First-principles data

compound; symmetry; system; method; remark; result
Al₃Ti₂; P4/m, tetragonal; -; HSE06; -; lowest optical phonon at the zone centre (negative if imaginary) 198.7 cm⁻¹
Li2Ga; Cmcm; +1% uniaxial strain along [010]; HSE06; -; lowest optical phonon at the zone centre (negative if imaginary) 79.75 cm⁻¹
Tl2CdF4; I4/mmm; -; PBEsol; -; "lowest optical phonon at the zone centre (negative if imaginary) -47.91 cm⁻¹; mean electronic relative permittivity 3.472; long-wavelength refractive index (mean over directions) 1.863; birefringence (extraordinary less ordinary index) 0.072"
IrLaO₆Po; P312, trigonal; -; HSE06; -; lowest optical phonon at the zone centre (negative if imaginary) 104.4 cm⁻¹
PbSiSnSr₂; Pm, monoclinic; +1.2% biaxial strain parallel to (010); r²SCAN; -; lowest optical phonon at the zone centre (negative if imaginary) 51.46 cm⁻¹
Br₆Cu₂Mo; R-3, rhombohedral; -; r2SCAN+rVV10; doubtful: the run may have ended in a false, metastable or unconverged electronic or spin state; lowest optical phonon at the zone centre (negative if imaginary) -166.4 cm⁻¹
IrPt₂Si₃; P4/mmm, tetragonal; -; PBEsol; -; lowest optical phonon at the zone centre (negative if imaginary) 35.34 cm⁻¹
CsKAg2ZrS4; P2; +1.2% biaxial strain in the (010) plane; PBEsol; -; "lowest optical phonon at the zone centre (negative if imaginary) 21.68 cm⁻¹; mean electronic relative permittivity 4.842; long-wavelength refractive index (mean over directions) 2.200"